DFT results

Eliashberg theory (on r2SCAN's linear response, with PBEsol's spin-orbit correction) predicts that CaSn4 (Cmcm) (spin-orbit: if heavy) has a ξ0 (clean limit, r2SCAN + any SOC correction) of 106 nm, a relative spread of the superconducting gap over the Fermi surface (r2SCAN, with any SOC correction) of 21 % and a λ × mean-squared phonon energy from r2SCAN (SOC correction included, if any) of 87 meV².

Eliashberg theory (on r2SCAN's linear response, with PBEsol's spin-orbit correction) predicts that Lu3BN (R-3m) (spin-orbit: if heavy) has a ξ0 (clean limit, r2SCAN + any SOC correction) of 995 nm and a λ × mean-squared phonon energy from r2SCAN (SOC correction included, if any) of 466 meV².

Eliashberg theory (on r2SCAN's linear response, with PBEsol's spin-orbit correction) gives Ge2Te3 (R-3m) (spin-orbit: if heavy) a ξ0 (clean limit, r2SCAN + any SOC correction) of 62 nm, a relative spread of the superconducting gap over the Fermi surface (r2SCAN, with any SOC correction) of 18 % and a λ × mean-squared phonon energy from r2SCAN (SOC correction included, if any) of 93 meV².

Eliashberg theory (on r2SCAN's linear response, with PBEsol's spin-orbit correction) predicts that Ta9W (P4/m) (spin-orbit: if heavy) has a ξ0 (clean limit, r2SCAN + any SOC correction) of 59 nm, a relative spread of the superconducting gap over the Fermi surface (r2SCAN, with any SOC correction) of 29 % and a λ × mean-squared phonon energy from r2SCAN (SOC correction included, if any) of 177 meV².